We ran DFT-r2SCAN on cubic Zn$_{3}$Ga$_{8}$ [Pm-3m, No. 221] and found that its unscreened plasma energy of free electrons is 7.45 eV, its lowest plasmon is 13.47 eV, its plasmonic quality −ε1/ε2 at 633 nm is 1.4, its sunlight absorbed by an opaque piece is 17 %, its daylight through a 10 nm film is 12 % and its mean interband ε2 from 800 to 2500 nm is 86.
When monoclinic BaAg$_{2}$Bi$_{2}$O$_{6}$ [C2/m, No. 12] is calculated with DFT-r2SCAN, the field gradient Vzz (Bi) is -19.9 ×10²¹ V/m², the field gradient's asymmetry (Bi) is 0.92, the quadrupole coupling size (Bi) is 203 MHz and the highest NQR line (Bi) is 31.3 MHz.
We ran DFT-r2SCAN on monoclinic Sc$_{3}$AsTe$_{2}$ [C2/m, No. 12] and found that its permittivity at 633 nm (ε1) is 5.1 and its permittivity at 633 nm (ε2) is 5.7.
We ran r²SCAN+U on Li4FeNbTe2O12 [P1] and found that its mean spins with what they induce (Fe) is 5 μB.
We ran DFT-r2SCAN on Ba5Ag4Zn [P4/mmm] and found that its shear modulus is 12.4 GPa, its Young's modulus is 31.8 GPa, its Poisson ratio is 0.29, its density is 5.79 g/cm³, its hydrostatic bulk modulus is 25.1 GPa and its universal anisotropy index is 0.00.
When Rb2Pb(SeO4)2 [R-3m] is calculated with DFT-r2SCAN, the mean Bader basin volume (Rb) is 23.3 Å³, the mean Bader basin volume (Pb) is 21.9 Å³, the mean Bader basin volume (Se) is 8.2 Å³ and the mean Bader basin volume (O) is 15.9 Å³.
We ran DFT-r2SCAN on orthorhombic BaNi$_{2}$Ga$_{3}$ [Cmcm, No. 63] and found that its bulk modulus is 91 GPa.
We ran DFT-r2SCAN on monoclinic MnAu$_{3}$Zn$_{4}$ [C2/m, No. 12] and found that its states at Fermi level with spin-orbit coupling is 0.27 per eV per atom.